{"compound": "CaMoO3", "space_group": "Pnma, No. 62", "method": "PBEsol+DMFT at 600 K", "proportion of the DMFT states at the poorer bandgap edge belonging to one kind of magnetic ion [%]": 0.00}
{"compound": "tetragonal strontium nickel tungstate", "method": "r²SCAN+DMFT at 600 K", "proportion of the DMFT states at the poorer bandgap edge belonging to one kind of magnetic ion [%]": 1}
{"compound": "ZnNi9O10", "space_group": "P-1, No. 2", "method": "r²SCAN+DMFT at 600 K", "proportion of the DMFT states at the poorer bandgap edge belonging to one kind of magnetic ion [%]": 0.00}
{"compound": "ordered Hf0.5Ti0.5O2", "space_group": "P-1, No. 2", "method": "r²SCAN+DMFT at 600 K", "proportion of the DMFT states at the poorer bandgap edge belonging to one kind of magnetic ion [%]": 0.00}
{"compound": "LiNi3AlO5", "space_group": "C2/m, No. 12", "method": "r²SCAN+DMFT at 600 K", "proportion of the DMFT states at the poorer bandgap edge belonging to one kind of magnetic ion [%]": 51}
{"compound": "Zn2VO4", "space_group": "Imma, No. 74", "method": "PBEsol+DMFT at 600 K", "proportion of the DMFT states at the poorer bandgap edge belonging to one kind of magnetic ion [%]": 0.00}
{"compound": "Ni5SiO4(BO3)2", "space_group": "Pnma, No. 62", "system": "double counting: following, bands: r2scan, kelvin: 600", "method": "r²SCAN+DMFT at 600 K", "proportion of the DMFT states at the poorer bandgap edge belonging to one kind of magnetic ion [%]": 50}
{"compound": "HfTi2O6", "space_group": "C2/m, No. 12", "method": "r²SCAN+DMFT at 600 K", "proportion of the DMFT states at the poorer bandgap edge belonging to one kind of magnetic ion [%]": 0.00}
{"compound": "Na4Ni5O10", "space_group": "P-1, No. 2", "method": "r²SCAN+DMFT at 600 K", "proportion of the DMFT states at the poorer bandgap edge belonging to one kind of magnetic ion [%]": 19}
{"compound": "Bi3FeO7", "space_group": "P2_1, No. 4", "method": "PBEsol+DMFT at 600 K", "proportion of the DMFT states at the poorer bandgap edge belonging to one kind of magnetic ion [%]": 3}
{"compound": "Li2Mn4N3", "space_group": "P2_1/c, No. 14", "method": "r²SCAN+DMFT at 600 K", "proportion of the DMFT states at the poorer bandgap edge belonging to one kind of magnetic ion [%]": 0.00, "DMFT lasting moment m averaged over the Mn sites [μB]": 3.59}
{"compound": "Ag3Zr2F14", "space_group": "C2/m, No. 12", "method": "r²SCAN+DMFT at 600 K", "proportion of the DMFT states at the poorer bandgap edge belonging to one kind of magnetic ion [%]": 63}
{"compound": "V2WO6", "space_group": "P42/mnm", "method": "PBEsol+DMFT at 600 K", "proportion of the DMFT states at the poorer bandgap edge belonging to one kind of magnetic ion [%]": 61}
{"compound": "La5V2O12", "space_group": "C2, No. 5", "method": "r²SCAN+DMFT at 600 K", "proportion of the DMFT states at the poorer bandgap edge belonging to one kind of magnetic ion [%]": 27}
{"compound": "YMoO3", "space_group": "Pnma, No. 62", "method": "PBEsol+DMFT at 600 K", "proportion of the DMFT states at the poorer bandgap edge belonging to one kind of magnetic ion [%]": 74}